[r2SCAN+rVV10] triclinic K2AgSnCl8 (space group #2): effective electron mass at 3° to the [1−10] direction = 10 m_0
[DFT-r2SCAN] monoclinic Sr2Hg(BO3)2 (space group #12): electron effective mass along the b axis = 0.39 m_0, effective electron mass at 11° to the c direction = 0.50 m_0, electron mass in a direction 11° away from the perpendicular to the b–c plane = 1.1 m_0
[DFT-r2SCAN] orthorhombic TlVO(SO4)2 (space group #19): electron effective mass along [100] = 0.91 m_0, me* along c = 45 m_0
[r2SCAN+rVV10] monoclinic KBiMgS3 (space group #11): electron effective mass along the b axis = 0.29 m_0, effective electron mass at 4° to the [101] direction = 1.2 m_0, effective electron mass at 2° to the [10−1] direction = 14 m_0
[r2SCAN+rVV10] tetragonal TlInNpCl6 (space group #102): in-plane (ab) electron effective mass = 24 m_0
[r2SCAN+rVV10] tetragonal Tl2ZrI5Cl (space group #107): in-plane (ab) electron effective mass = 0.79 m_0, me* along c = 4.9 m_0
[DFT-r2SCAN] trigonal Cs2SeF6 (space group #164): in-plane (ab) electron effective mass = 1.3 m_0, me* along c = 5.5 m_0
[DFT-r2SCAN] monoclinic BaGaF5 (space group #4): electron effective mass in a direction tilted 3 degrees from the a axis = 0.54 m_0, electron mass 3° off the ab-plane normal = 0.57 m_0, electron effective mass along the b axis = 0.58 m_0